When aqueous-phase [Ag(C2H3O2)(OH)]− (linear, singlet, ligand bound by 1 carboxyl O; ligand, in any protonation state: acetate) is calculated with ωB97M-V/SMD//B3LYP-D4 with no outer waters, the Ag–O(carboxyl) Wiberg bond index is 0.23 and the WBI of the Ag–O(hydroxide) bond is 0.31.